First-principles data

According to r2SCAN, ScPtSi2 (Pnma) has a reflectivity (450 nm) of 42 %, a reflectivity (550 nm) of 48 %, a reflectivity (633 nm) of 47 % and a reflectivity (650 nm) of 46 %. According to r2SCAN, La4NS3 (I4/mmm) has a reflectivity (450 nm) of 18 %, a reflectivity (550 nm) of 8 %, a reflectivity (633 nm) of 27 % and a reflectivity (650 nm) of 37 %.